compound, symmetry, theory, formation energy [eV/atom]
Re4V2Ta4O29, C2, r2SCAN+rVV10, -2.30
Al3SbAs2, P63mc, r2SCAN+rVV10, -0.45
Zr2NaCS2, P-3m1, r2SCAN, -1.55
Mg3Si4O10(O2), Cc, r2SCAN+rVV10, -2.83
Ni2Mn, C2/m, r2SCAN, -0.20
Bi2Sr2O2Se3, C2/m, r2SCAN, -1.69
RbSc22C17, P-1, r2SCAN, -0.52
Ti2CuN3, R-3m, r2SCAN, -1.25